Simulation summary

compound & system & theory & remark & result \\
\hline
MoOCl4 adsorbed on bare θ-TaN(0001), ending in Ta & coverage 1.12 per nm², reacted: split into MoCl2 (on Ta), O (on Ta) and 2 × Cl (on Ta), 1 Mo-O and 2 Mo-Cl bonds opened & vdW-DF2 & the surface is metastable, as it has a lower form & min. d(Mo–Ta), adsorbate Mo to surface Ta 2.54 Å \\
a-InGaZnO (In:Ga:Zn = 2:1:2) & Ga atom (bonded to 4 O; 3.82 Å from the defect) at interstitial H (charge -1; as a hydroxyl; nearest metals Zn at 2.6 Å, In at 2.7 Å, In at 2.7 Å, Zn at 2.9 Å and In at 2.9 Å) & DFT-r2SCAN & not checked against measurements; a learned potential made the glass; it may ionize in a larger cell; metals trap two of the electrons, and in HSE06 such forms are almost never as stable as charge +1; without the cell's charged background, about 0.2 eV higher per unit of positive charge; with the core hole its sign may differ & Ga 1s XPS binding energy shift (initial-state approximation) referenced to the mean of all Ga sites in the defect-free film 0.09 eV; initial-state Ga 1s core-level binding energy shift relative to the same atom in the defect-free structure -0.03 eV \\